First-principles data

| Formula | Symmetry | Theory | Remark | Result |
|---|---|---|---|---|
| V6MoGe | Cmmm | DFT-r2SCAN | - | reflectance dip wavelength 550 nm; dip reflectance 53 % |
| Ni5Ge | C2/m | DFT-r2SCAN | - | n(Ni 3d) per atom summed over filled states 8.9; E_F-referenced center of mass of the occupied Ni 3d partial DOS -2.11 eV; n(Ge 4s) per atom summed over filled states 1.5; E_F-referenced center of mass of the occupied Ge 4s partial DOS -10.10 eV; n(Ge 4p) per atom summed over filled states 3.2; E_F-referenced center of mass of the occupied Ge 4p partial DOS -5.02 eV |
| Ta₂CuBa₃O₉ | C2/m | DFT-r2SCAN | elastically unstable | stiffness matrix element C11 290 GPa; stiffness matrix element C12 89.5 GPa; stiffness matrix element C13 91.2 GPa; stiffness matrix element C22 243 GPa; stiffness matrix element C23 79.0 GPa; stiffness matrix element C33 280 GPa |
| GaCu₃La₂Ge₄ | P4̄m2 | DFT-r2SCAN | - | zz component of the La electric-field-gradient tensor in its principal axis system 4.93 ×10²¹ V/m²; La quadrupolar asymmetry parameter η_Q 0.69; magnitude of C_Q(La) 24.6 MHz; highest pure quadrupole resonance frequency of lanthanum 5.00 MHz; zz component of the Ga electric-field-gradient tensor in its principal axis system -4.63 ×10²¹ V/m²; Ga quadrupolar asymmetry parameter η_Q 0.00 |